Computed values

crystal & space group & case & functional & formation energy per atom [eV/atom] \\
\hline
Pb6Te5I2 & C2/m & - & GGA-PBEsol & -0.41 \\
Al$_{3}$GaV$_{2}$Zr$_{3}$ & P6$_{3}$/mcm, No. 193 & spin-unpolarized & r²SCAN & -0.33 \\